Computed values

* copper(I) vanadate(112) surface [I-42m, tetragonal]: r²SCAN+U+rVV10 E_surf 0.68 J/m²
* FeHf4C3P2 [P21/m, monoclinic]: r2SCAN meta-GGA max. atomic moment 1.84 μ_B, μ_0M_s 0.00 T, magnitude of the spin polarisation of the Fermi-level density of states 0.00 %, E(lowest non-FM order) − E(FM) -8 meV per magnetic atom
* InCd2AgS4 [Pmn21, orthorhombic]: HSE06 hybrid DFT computed direct band gap 1.89 eV
* V2LaBaO6 [I-4m2, tetragonal]: r²SCAN+U E_form -3.06 eV atom⁻¹